Computed values

| Crystal | Symmetry | Case | Functional | Result |
|---|---|---|---|---|
| Au4CuIn | C2/m, #12 | in the unit cell of Au4AgIn | SOGGA | N(E) within ~0.2 eV of EF 0.340 states/eV per atom |
| CdHg6Te7 | R3m, #160 | - | GGA-PBEsol | elastic modulus C44 12.15 GPa; Hill-averaged Poisson ratio 0.350; longitudinal wave velocity of the polycrystalline aggregate 2.823 km s⁻¹; aggregate shear-wave velocity VS 1.358 km s⁻¹; θD from the mean sound velocity 139.6 K |